wurtzite GaN (P6$_{3}$mc, #186), F$_\text{i}$ center, charge +1, atom: N with 1 F at 1.52 Å and 3 Ga at 1.96 to 2.00 Å, 1.5 Å from the defect
functional: HSE06 ΔSCF on r2SCAN geometries
remark: such values missed their lab check
N 1s core-level shift relative to the perfect crystal: 3.03 eV